Calculated properties

Task: estimate the r2SCAN shifted to the HSE06 gap result for CaCuScSe3 [P21/m].
Answer: n(0) 2.71, optical dielectric constant 7.33, RI at 589 nm 3.05, birefringence in the long-wavelength limit 0.150, birefringence at 589 nm 0.270 and direct absorption onset at α = 1 μm⁻¹ 2.04 eV

Task: estimate the DFT-r2SCAN result for BaMg4Ag4 [I4/m].
Answer: mean Ba Bader volume 34.1 Å^3, mean Mg Bader volume 8.1 Å^3 and mean Ag Bader volume 39.7 Å^3

Task: estimate the DFT-r2SCAN result for HfBe5 [P6/mmm].
Answer: bulk modulus B 134 GPa

Task: estimate the r2SCAN+rVV10 result for Cs3Na2NpCl9 [P-3m1].
Answer: size of the spin moment per neptunium atom with spin-orbit interaction included 2.71 μ_B and total spin magnetic moment with spin-orbit coupling 2.87 μB per formula unit